Calculated properties

Task: estimate the r2SCAN result for a Ga atom (bonded to 4 O; 3.46 Å from the defect) at an O vacancy holding one H (charge +1; as H on metal; the missing O was bonded to 1 Ga and 2 Zn; nearest metals Zn at 1.8 Å, Zn at 2.6 Å, Ga at 3.5 Å, Zn at 3.6 Å and Zn at 3.6 Å) in non-crystalline InGaZnO4 (remark: not checked against measurements; a learned potential made the glass; includes a lasting rearrangement of the glass; without the cell's charged background, about 0.2 eV higher per unit of positive charge; with the core hole its sign may differ).
Answer: Ga 1s binding energy shift without final-state effects, relative to the Ga average in the defect-free film -0.36 eV and initial-state ΔBE(Ga 1s) vs. the same atom without the defect -0.22 eV